## Ta$_{4}$W$_{3}$Ru intermetallic [Pmmm]
r2SCAN results
cell volume per atom: 16 Å^3/atom

## CaTaO$_{2}$N [Pmc2$_{1}$]
HSE06 results
300 K lattice thermal conductivity (LTC) along a from the Peierls–Boltzmann equation using HSE06: 4.06 W/(m·K)
BTE-calculated LTC along the b axis at 300 K using HSE06: 3.19 W/(m·K)
c-axis lattice thermal conductivity at 300 K from the Boltzmann transport equation with HSE06: 3.95 W/(m·K)
phonon mean free path at which the normalized cumulative κ$_{L}$ reaches 0.5 (BTE with HSE06, T = 300 K): 17.9 nm
HSE06-BTE average κ$_{lat}$ at 300 K with no isotope scattering: 3.75 W/(m·K)
τ$_{4ph}$⁻¹/τ$_{tot}$⁻¹ for heat-carrying phonons at T = 300 K (HSE06, Boltzmann equation): 9.0 %

## CuNbO$_{3}$F [P-1]
r2SCAN+U results
rigidity modulus: 45 GPa
E-modulus: 117 GPa

## RbNbO$_{3}$ (rubidium niobium oxide) [P4mm]
HSEsol results
computed E$_{gap}$: 3.1 eV